r²SCAN+SOC run on La5GeSe4 (I4/m), neutral Ge-on-Se antisite, 30-atom cell, from the pure elements (remark: doubtful: it includes the strain energy of another functional's geometry) finished: defect formation energy = 2.2 eV
TASK run on ordered In0.6Al0.4N (I-4m2), neutral vacant Al site (Va_Al), 50-site supercell finished: net spin moment of the cell = 3 μB, largest spin moment on one atom = 0.483 μB
r²SCAN run on AgMo3 (010) surface (Cmmm), 4.3 Å thick film finished: mean distance to the nearest neighbour = 2.564 Å, distance between the film's outermost nuclei = 2.474 Å, shortest distance between two atoms = 2.407 Å
PET-OMAD-S (machine-learned potential) run on iridium diphosphide (010) surface (P21/c), 14.5 Å thick film finished: surface energy = 1.9 J/m2
GGA-PBEsol run on AlGaInAs3 (C2), substitutional Sb impurity at the As site (Sb_As) (next to 1 Al, 1 Ga and 2 In), 1 out of 18 finished: calculated widest gap near the Fermi level = 0.420 eV, calculated gap between filled and empty levels = 0.420 eV
TM run on ZnNbF6 (P312), neutral H interstitial, 24-atom cell, from the pure elements (remark: doubtful: it includes the strain energy of another functional's geometry) finished: defect formation energy = 0.3 eV
HSE06 run on Ag3Te2 (001) surface (P-421m), 20.5 Å thick film finished: work function = 5.4 eV
vdW-DF-C09 run on Sc2PtPdGa4, (010) film, about 8 Å thick (on the ordered crystal's own axes) finished: work function = 4.2 eV
r²SCAN run on BiMgO3 (R3), substitutional Pb impurity at the Bi site (Pb_Bi) (site 1 of 2), with 25% lead finished: lattice constant a = 5.517 Å, lattice constant c = 14.28 Å, mean distance from the doped site to its 6 nearest neighbours = 2.215 Å, change in volume per atom = -0.480 %
MS0 run on AuPtScMg (110) surface (F-43m), 4.6 Å thick film finished: work function = 3.8 eV
HSE06 run on Pb4CaS5 (100) surface (Immm), 8.3 Å thick film finished: electron affinity = 2.6 eV
HSE06 run on Al7P2As5 (I-4m2), neutral Al on the As site (Al_As) (site 2 of 3), 70-site supercell finished: mean outward shift of the defect site's first shell of neighbours = 0.113 Å, largest shift of a host atom = 0.170 Å
r²SCAN run on Pb2RbBr5 (I4/mcm), neutral vacant Rb site (Va_Rb), relative to the pure elements, supercell of 32 atoms finished: defect formation energy = 5.2 eV
HSE06 run on PtCo2, (001)-cut slab, roughly 11 Å in thickness, outermost Co sites occupied by Fe finished: calculated band gap = 0.0 eV
PET-MAD-S 1.6 (machine-learned potential) run on Al2PN (Cm) finished: shear modulus (Hill average) = 73.78 GPa, Young's modulus (Hill average) = 187.2 GPa, Poisson's ratio (Hill average) = 0.269, Vickers hardness (empirical estimate) = 11.14 GPa, longitudinal speed of sound in a polycrystal = 9.136 km/s, transverse speed of sound in a polycrystal = 5.138 km/s
PBEsol+U run on Mn3Rb2O4 (P-1), substitutional Fe impurity at the Mn site (Fe_Mn) (site 2 of 2), 1 out of 12 (remark: not the ground state) finished: net spin moment of the cell = 59 μB, largest spin moment on one atom = 4.668 μB
GGA-PBEsol run on β-cadmium(II) oxalate, substitutional P impurity at the C site (P_C), 1 out of 8 finished: calculated widest gap near the Fermi level = 2.293 eV, calculated gap between filled and empty levels = 0.587 eV
HSE06 run on ordered Sn0.125Ge0.25Si0.625 (I-42m), substitutional Al impurity at the Si site (Al_Si) (next to 4 Si), 1 out of 25 (remark: doubtful: it includes the strain energy of another functional's geometry) finished: substitution energy = 1.0 eV
LDA run on InCuPtHf (110) surface (F-43m), 4.6 Å thick film finished: calculated band gap = 0.0 eV
HISS run on Ni2TiSi6 (P-3m1) finished: density of states within about 0.4 eV of the Fermi level = 0.264 states/eV per atom
r²SCAN run on Sn3PbSe4 (Cmmm), neutral vacant Pb site (Va_Pb), relative to the pure elements, supercell of 32 atoms finished: defect formation energy = 1.4 eV
r²SCAN+SOC run on Pd3Se4 (I41/amd), substitutional Te impurity at the Se site (Te_Se), 1 out of 16 (remark: doubtful: it includes the strain energy of another functional's geometry) finished: substitution energy = 0.1 eV
r²SCAN run on Sc8AsPS4 (Amm2) finished: energy of formation = -1.7 eV/atom
PBEsol+DMFT run on Pt3Pd5 (R-3m) finished: largest lasting moment of a d shell in the paramagnet = 0.104 μB, largest instantaneous moment of a d shell = 0.748 μB